Relaxed structures from a DFT study of these cases:
- the reaction La(OH)* + Cl* + H2O(g) → La(OH)2* + HCl(g) at a top La atom (originally bonded to 8 Cl) on LaCl3(10-10)
- the reaction La(OH)2* + Cl* → La vacancy + LaCl(OH)2(g) at a top La atom (originally bonded to 8 Cl) on LaCl3(10-10)
- the reaction La* + 3 Cl* → La vacancy + LaCl3(g) at a top La atom (originally bonded to 8 Cl) on LaCl3(10-10)
- the reaction La* + 3 Cl* + 2 H2O(g) → La vacancy + LaCl(OH)2(g) + 2 HCl(g) at a top La atom (originally bonded to 8 Cl) on LaCl3(10-10)
- the etch reaction LaCl3(s) + 2 H2O(g) → LaCl(OH)2(g) + 2 HCl(g) of bulk LaCl3 (P63/m)
- a top La atom (originally bonded to 8 Cl) carrying 1 OH (the surface has 1 Cl fewer) on LaCl3(10-10)
- a top La atom (originally bonded to 8 Cl) carrying 2 OH (the surface has 2 Cl fewer) on LaCl3(10-10)

They can include metastable forms and reference structures, such as a clean host or a free molecule. Learned potentials proposed many of the starting structures, and made any amorphous part.

A slab (70 Cl, 2 H, 24 La and 2 O atoms), relaxed in r2SCAN+rVV10 with the first 24 atoms held:
98
Lattice="14.9225 0 0 7.4612 13.1115 0 0 0 32.5" pbc="T T F"
Cl 4.605 1.092 6.001
Cl 12.065 1.092 6
Cl 4.604 5.463 6
Cl 12.065 5.463 6
Cl 12.065 9.834 6
Cl 19.526 9.833 6.001
Cl 1.692 1.092 7.381
Cl 9.152 1.092 7.381
Cl 9.153 5.463 7.381
Cl 16.614 5.463 7.381
Cl 9.153 9.833 7.381
Cl 16.614 9.833 7.381
La 3.735 3.277 7.649
La 11.196 3.277 7.649
La 11.196 7.648 7.649
La 18.657 7.647 7.649
La 11.196 12.018 7.649
La 18.657 12.018 7.649
Cl 6.613 3.278 7.957
Cl 14.074 3.277 7.956
Cl 6.613 7.648 7.957
Cl 14.074 7.648 7.956
Cl 14.074 12.018 7.957
Cl 21.535 12.018 7.956
Cl 4.501 1.087 9.483
Cl 11.954 1.094 9.48
Cl 4.495 5.451 9.488
Cl 11.958 5.472 9.487
Cl 11.963 9.842 9.485
Cl 19.416 9.831 9.477
La 7.438 1.079 9.768
La 14.886 1.094 9.764
La 7.421 5.457 9.772
La 14.883 5.466 9.77
La 7.423 9.833 9.76
La 14.898 9.848 9.785
Cl 1.927 3.276 9.977
Cl 9.401 3.282 9.97
Cl 16.855 7.648 9.983
Cl 9.386 7.653 9.976
Cl 9.393 12.02 9.976
Cl 16.881 12.008 9.958
Cl 21.198 12.018 11.348
Cl 6.315 3.231 11.389
Cl 13.715 3.275 11.375
Cl 6.231 7.654 11.374
Cl 13.742 7.685 11.387
Cl 13.811 12.027 11.404
Cl 8.763 1.034 12.451
Cl 1.104 1.095 12.492
Cl 16.033 5.446 12.479
Cl 8.553 5.481 12.461
Cl 8.554 9.84 12.481
Cl 16.138 9.881 12.52
Cl 12.83 1.002 13.775
Cl 5.511 1.061 13.836
Cl 20.279 9.936 13.808
H 18.057 11.914 13.794
Cl 5.474 5.399 13.905
Cl 12.925 5.482 13.854
Cl 12.983 9.9 13.922
La 7.503 3.175 14.102
La 14.852 3.269 14.095
La 7.395 7.646 14.06
La 14.889 7.657 14.08
La 7.412 12.025 14.095
Cl 10.381 3.35 14.203
La 15.09 12.1 14.197
Cl 17.809 7.638 14.338
Cl 10.349 7.661 14.342
Cl 2.898 3.273 14.375
Cl 10.373 12.015 14.361
O 17.614 11.968 14.655
O 8.361 1.108 15.42
La 10.825 0.989 15.904
Cl 0.753 1.085 15.9
Cl 15.7 5.445 15.896
Cl 8.223 5.477 15.858
Cl 15.641 9.783 15.942
Cl 8.221 9.853 15.879
La 18.467 9.947 16.09
La 3.691 1.091 16.156
La 11.086 5.434 16.153
La 3.67 5.494 16.187
La 11.137 9.821 16.17
H 7.902 1.147 16.273
Cl 13.043 3.221 16.392
Cl 5.67 7.713 16.392
Cl 20.478 12.052 16.444
Cl 5.839 3.119 16.491
Cl 13.141 7.616 16.455
Cl 13.299 12.177 16.52
Cl 10.006 3.15 17.617
Cl 17.412 12.112 17.717
Cl 2.879 3.293 17.829
Cl 10.231 7.644 17.805
Cl 17.715 7.685 17.793
Cl 10.319 11.998 17.818

A slab (70 Cl, 2 H, 24 La and 2 O atoms), relaxed in r2SCAN+rVV10 with the first 24 atoms held:
98
Lattice="14.9225 0 0 7.4612 13.1115 0 0 0 32.5" pbc="T T F"
Cl 4.605 1.092 6.001
Cl 12.065 1.092 6
Cl 4.604 5.463 6
Cl 12.065 5.463 6
Cl 12.065 9.834 6
Cl 19.526 9.833 6.001
Cl 1.692 1.092 7.381
Cl 9.152 1.092 7.381
Cl 9.153 5.463 7.381
Cl 16.614 5.463 7.381
Cl 9.153 9.833 7.381
Cl 16.614 9.833 7.381
La 3.735 3.277 7.649
La 11.196 3.277 7.649
La 11.196 7.648 7.649
La 18.657 7.647 7.649
La 11.196 12.018 7.649
La 18.657 12.018 7.649
Cl 6.613 3.278 7.957
Cl 14.074 3.277 7.956
Cl 6.613 7.648 7.957
Cl 14.074 7.648 7.956
Cl 14.074 12.018 7.957
Cl 21.535 12.018 7.956
Cl 4.492 1.092 9.488
Cl 11.955 1.092 9.472
Cl 4.5 5.453 9.489
Cl 11.967 5.459 9.497
Cl 11.961 9.843 9.489
Cl 19.428 9.836 9.498
La 7.429 1.092 9.743
La 14.893 1.092 9.759
La 7.434 5.46 9.775
La 14.883 5.457 9.782
La 7.421 9.838 9.782
La 14.895 9.836 9.774
Cl 9.412 3.291 9.941
Cl 16.873 12.005 9.941
Cl 1.917 3.272 9.968
Cl 16.856 7.631 9.966
Cl 9.395 7.665 9.966
Cl 9.378 12.023 9.969
Cl 13.691 3.179 11.448
Cl 6.348 3.262 11.391
Cl 6.292 7.644 11.392
Cl 13.753 7.65 11.393
Cl 13.809 12.034 11.391
Cl 21.151 12.116 11.447
Cl 8.768 1.092 12.338
Cl 8.67 5.471 12.437
Cl 16.13 9.825 12.436
Cl 1.205 1.092 12.476
Cl 16.079 5.396 12.459
Cl 8.617 9.9 12.459
H 12.921 1.091 13.259
Cl 5.614 1.091 13.823
Cl 5.626 5.39 13.918
Cl 13.057 5.47 13.883
Cl 5.596 9.825 13.883
Cl 13.087 9.904 13.917
O 13.317 1.091 14.144
La 7.671 3.158 14.089
La 14.915 3.167 14.135
Cl 10.619 3.316 14.092
La 15.017 7.644 14.057
La 7.558 7.651 14.057
Cl 18.08 11.979 14.092
La 7.452 12.129 14.135
La 15.132 12.137 14.088
Cl 17.956 7.623 14.311
Cl 10.495 7.673 14.309
Cl 3.006 3.245 14.376
Cl 10.466 12.049 14.376
O 8.585 1.092 15.29
La 11.232 1.091 15.808
Cl 8.4 5.454 15.827
Cl 15.86 9.841 15.827
Cl 15.84 5.433 15.877
Cl 8.377 9.862 15.876
Cl 0.91 1.091 15.989
La 11.235 5.464 16.131
La 18.697 9.831 16.131
La 3.841 1.091 16.171
H 8.223 1.093 16.19
La 3.8 5.449 16.158
La 11.261 9.845 16.157
Cl 5.835 7.643 16.446
Cl 13.297 7.652 16.446
Cl 5.991 3.114 16.479
Cl 13.215 3.267 16.493
Cl 20.675 12.027 16.494
Cl 13.452 12.18 16.479
Cl 10.147 3.125 17.511
Cl 17.608 12.173 17.511
Cl 10.375 7.634 17.786
Cl 17.837 7.662 17.788
Cl 3.041 3.295 17.851
Cl 10.501 11.998 17.851

A slab (70 Cl, 2 H, 24 La and 2 O atoms), relaxed in r2SCAN+rVV10 with the first 24 atoms held:
98
Lattice="14.9225 0 0 7.4612 13.1115 0 0 0 32.5" pbc="T T F"
Cl 4.605 1.092 6.001
Cl 12.065 1.092 6
Cl 4.604 5.463 6
Cl 12.065 5.463 6
Cl 12.065 9.834 6
Cl 19.526 9.833 6.001
Cl 1.692 1.092 7.381
Cl 9.152 1.092 7.381
Cl 9.153 5.463 7.381
Cl 16.614 5.463 7.381
Cl 9.153 9.833 7.381
Cl 16.614 9.833 7.381
La 3.735 3.277 7.649
La 11.196 3.277 7.649
La 11.196 7.648 7.649
La 18.657 7.647 7.649
La 11.196 12.018 7.649
La 18.657 12.018 7.649
Cl 6.613 3.278 7.957
Cl 14.074 3.277 7.956
Cl 6.613 7.648 7.957
Cl 14.074 7.648 7.956
Cl 14.074 12.018 7.957
Cl 21.535 12.018 7.956
Cl 4.502 1.086 9.484
Cl 11.952 1.099 9.475
Cl 4.494 5.45 9.484
Cl 11.956 5.475 9.484
Cl 11.963 9.839 9.483
Cl 19.413 9.826 9.476
La 7.435 1.079 9.783
La 14.886 1.095 9.761
La 7.425 5.453 9.767
La 14.886 5.472 9.767
La 7.425 9.831 9.761
La 14.896 9.846 9.783
Cl 1.929 3.277 9.979
Cl 9.397 3.27 9.983
Cl 9.391 7.649 9.979
Cl 16.858 7.655 9.983
Cl 9.392 12.018 9.976
Cl 16.876 12.018 9.974
Cl 21.166 12.018 11.318
Cl 6.294 3.237 11.392
Cl 13.713 3.298 11.351
Cl 6.252 7.627 11.351
Cl 13.755 7.688 11.392
Cl 13.788 12.018 11.405
Cl 8.685 1.039 12.53
Cl 1.065 1.074 12.486
Cl 8.57 5.463 12.477
Cl 16.031 5.462 12.477
Cl 8.526 9.852 12.486
Cl 16.147 9.886 12.53
Cl 12.781 1.067 13.67
Cl 20.242 9.858 13.671
H 18.057 12.019 13.839
Cl 5.511 1.054 13.906
Cl 5.447 5.439 13.866
Cl 12.908 5.486 13.866
Cl 12.972 9.871 13.906
La 7.402 7.65 14.05
La 7.429 3.263 14.113
La 14.863 3.276 14.05
La 14.891 7.662 14.113
La 7.255 12.018 14.104
La 15.026 12.018 14.186
Cl 10.331 3.292 14.334
Cl 17.794 7.633 14.334
Cl 2.858 3.244 14.364
Cl 10.32 7.681 14.364
Cl 10.296 12.018 14.375
O 17.643 12.02 14.715
Cl 0.659 1.03 15.903
Cl 8.218 5.471 15.892
Cl 15.68 5.455 15.892
Cl 8.12 9.894 15.904
O 20.369 12.019 15.886
La 11.138 0.918 16.004
Cl 8.262 1.077 15.978
Cl 15.724 9.848 15.977
La 18.6 10.005 16.006
La 3.62 1.076 16.18
La 11.097 5.426 16.196
La 3.637 5.499 16.195
La 11.081 9.85 16.18
Cl 13.144 3.206 16.36
Cl 5.683 7.719 16.36
Cl 5.675 3.271 16.466
Cl 13.136 7.655 16.466
Cl 13.135 12.018 16.5
H 20.806 12.019 16.749
Cl 10.301 3.212 17.768
Cl 2.748 3.263 17.814
Cl 10.209 7.661 17.814
Cl 17.762 7.714 17.768
Cl 10.201 12.018 17.848
Cl 18.09 12.018 17.941

A slab (70 Cl, 2 H, 24 La and 2 O atoms), relaxed in r2SCAN+rVV10 with the first 24 atoms held:
98
Lattice="14.9225 0 0 7.4612 13.1115 0 0 0 32.5" pbc="T T F"
Cl 4.605 1.092 6.001
Cl 12.065 1.092 6
Cl 4.604 5.463 6
Cl 12.065 5.463 6
Cl 12.065 9.834 6
Cl 19.526 9.833 6.001
Cl 1.692 1.092 7.381
Cl 9.152 1.092 7.381
Cl 9.153 5.463 7.381
Cl 16.614 5.463 7.381
Cl 9.153 9.833 7.381
Cl 16.614 9.833 7.381
La 3.735 3.277 7.649
La 11.196 3.277 7.649
La 11.196 7.648 7.649
La 18.657 7.647 7.649
La 11.196 12.018 7.649
La 18.657 12.018 7.649
Cl 6.613 3.278 7.957
Cl 14.074 3.277 7.956
Cl 6.613 7.648 7.957
Cl 14.074 7.648 7.956
Cl 14.074 12.018 7.957
Cl 21.535 12.018 7.956
Cl 4.494 1.089 9.484
Cl 11.961 1.094 9.489
Cl 4.496 5.46 9.486
Cl 11.963 5.464 9.488
Cl 11.961 9.835 9.486
Cl 19.423 9.833 9.485
La 7.424 1.088 9.745
La 14.891 1.091 9.777
La 7.423 5.466 9.767
La 14.892 5.463 9.774
La 7.427 9.835 9.776
La 14.891 9.833 9.775
Cl 1.936 3.274 9.972
Cl 9.396 3.29 9.957
Cl 16.857 7.645 9.972
Cl 9.393 7.655 9.97
Cl 9.395 12.018 9.974
Cl 16.863 12.006 9.952
Cl 6.301 3.267 11.377
Cl 13.766 3.277 11.394
Cl 6.269 7.653 11.395
Cl 13.745 7.65 11.399
Cl 13.773 12.021 11.389
Cl 21.217 12.02 11.401
Cl 8.698 1.076 12.374
Cl 1.187 1.083 12.498
Cl 8.598 5.487 12.451
Cl 16.112 5.46 12.483
Cl 8.626 9.837 12.49
Cl 16.09 9.834 12.468
Cl 5.527 1.083 13.818
Cl 13.007 1.104 13.882
Cl 5.551 5.41 13.936
Cl 13.032 5.459 13.892
Cl 20.459 9.829 13.899
Cl 13.022 9.888 13.94
La 7.565 3.176 14.052
Cl 10.475 3.348 14.067
La 14.974 3.271 14.105
La 7.494 7.635 14.083
La 14.966 7.665 14.088
La 7.483 12.021 14.127
La 15.039 12.119 14.092
Cl 17.917 11.999 14.253
Cl 2.997 3.278 14.398
Cl 10.424 7.62 14.359
Cl 17.905 7.66 14.376
Cl 10.443 11.994 14.403
O 8.45 1.17 15.386
Cl 0.87 1.087 15.94
Cl 8.31 5.394 15.894
Cl 15.801 5.455 15.919
Cl 8.325 9.824 15.923
Cl 15.784 9.852 15.887
La 10.937 1.234 16.004
La 3.771 1.074 16.181
H 7.928 1.114 16.201
La 11.168 5.341 16.151
La 3.751 5.489 16.205
La 11.208 9.769 16.2
La 18.636 9.89 16.181
Cl 5.942 3.084 16.502
Cl 13.18 3.246 16.488
Cl 13.244 7.632 16.469
Cl 5.782 7.652 16.479
Cl 20.598 12.043 16.48
Cl 13.413 12.214 16.506
O 10.334 3.268 17.151
H 9.452 3.354 17.531
Cl 17.53 12.213 17.677
Cl 10.324 7.561 17.825
Cl 17.796 7.687 17.845
Cl 2.988 3.294 17.862
Cl 10.454 11.966 17.861

A molecule (1 Cl, 2 H, 1 La and 2 O atoms), relaxed in r2SCAN+rVV10:
6
pbc="F F F"
La 0.437 0.15 0.514
Cl 2.874 -0.866 0.271
O -1.113 -1.255 0.861
H -1.809 -1.912 0.859
O -0.07 1.659 -0.887
H -0.318 2.224 -1.618
